First-principles data

The band of the antisymmetric C-H stretch of CH3 bonded to O (the lower in wavenumber of 2 such; one mode per cell) at the reacting site after the step O-H* + O-Hf(OMe)3* → (O)2Hf(OMe)2* + MeOH (earlier: Hf(OMe)4 monomer binds at O-H and loses OMe as MeOH) on amorphous SiO₂ surface with 4.1 OH groups per nm² (1.5 nm² per periodic cell) was studied in rev-vdW-DF2 (remark: one small patch, and a learned potential made the glass; the product may have lower forms), where its avg. bond length (stretching bonds) equals 1.109 angstrom.